With r2SCAN+rVV10, we obtain for one CH4 molecule in Si42C10O64 model of amorphous silicon oxycarbide containing 9 at.% carbon and no hydrogen (at one cell's lowest site, centred 3.49 Å from the nearest atom of the undisturbed glass, closest contact H to O 2.76 Å, at rest) (remark: the glass is a bond-switching model) a harmonic vibrational frequency of the guest's highest mode with the glass atoms frozen of 3130 1/cm, an ω_harm of the guest (2nd highest mode, fixed host) of 3130 1/cm, a harmonic wavenumber ν̃ of the 3rd highest guest mode in a rigid glass matrix of 3120 1/cm, an ω_harm of the guest (4th highest mode, fixed host) of 3010 1/cm, an ω_harm of the guest (5th highest mode, fixed host) of 1540 1/cm and an ω_harm of the guest (6th highest mode, fixed host) of 1540 1/cm.

Calculations on a single Ge adatom on bare Ge(100), with buckled dimers (p(2×2)) with transition-state theory on r2SCAN+rVV10 (remark: this method missed its lab check on barriers; a lower route may have been missed; the prefactor is assumed, and may be tenfold off) yield a single-path hopping rate in the most favorable direction at 25 °C of 5200 s⁻¹, a single-path hopping rate in the most favorable direction at 100 °C of 430000 s⁻¹, a single-path hopping rate in the most favorable direction at 250 °C of 7.3e+07 s⁻¹ and a single-path hopping rate in the most favorable direction at 400 °C of 1.3e+09 s⁻¹.